Computed values

compound & case & theory & remark & result \\
\hline
bare (100) face of TiN & surface Ti atom (bonded to 5 N, and to N of the adsorbate; level with the adsorbate-free surface's top heavy atom; one of 2 alike) beside the adsorbed product of the step SiH(NMe2)3 → SiH(NMe2)2* + NMe2*, coverage 0.86 per nm² & r2SCAN ΔSCF on r2SCAN+rVV10 geometries & its lab check passed, but had no case like this; the program warned about the relaxation's electronic state; the product may have lower forms & binding energy offset of the titanium 2p3/2 photoemission peak from the substrate's own peak 0.26 eV; Ti 2p3/2 XPS shift due to initial-state effects, measured from the substrate's own peak 0.35 eV; final-state contribution to the Ti 2p3/2 core-level shift relative to the substrate peak -0.09 eV \\
anatase TiO$_2$(001) hydroxylated to 4.7 terminal OH groups/nm² & Ti atom (in C12H30N3Ti; bonded to 3 N, and to O of the surface) of the adsorbed product of the step O-H* + Ti(NEt2)4 → O-Ti(NEt2)3* + HNEt2, coverage 0.78 per nm² & r2SCAN ΔSCF on r2SCAN+rVV10 geometries & not checked against measurements; the real surface's full reconstruction is left out; the product may have lower forms; less sure for a transition metal in a compound & core-level Ti 2p3/2 binding-energy shift (relative to Ti bonded to 4 N in gaseous Ti(NEt2)4) 0.40 eV; initial-state part of the Ti 2p3/2 shift (relative to Ti bonded to 4 N in gaseous Ti(NEt2)4) 1.11 eV; final-state (screening) part of the Ti 2p3/2 shift (relative to Ti bonded to 4 N in gaseous Ti(NEt2)4) -0.71 eV \\
bare C54-TiSi2(001) & surface Ti atom (bonded to 8 Si, and to Cl of the adsorbate; 0.1 Å above the adsorbate-free surface's top heavy atom; one of 2 alike) beside intact adsorbed MoOCl4, coverage 0.64 per nm² & RPBE ΔSCF on r2SCAN+rVV10 geometries & its lab check passed, but had no case like this; the thin slab distorts; the surface is metastable, as it has a lower form; partly dissociated, with a bond stretched by over 18%; at best metastable, as a reacted form is lower & binding energy offset of the titanium 2p3/2 photoemission peak from the substrate's own peak 0.58 eV \\